{"formula": "ZrCoGe", "sg": "P4/nmm", "case": "(100) surface, 7.6 Å film", "xc": "r2SCAN", "surface energy [J m-2]": 2.13}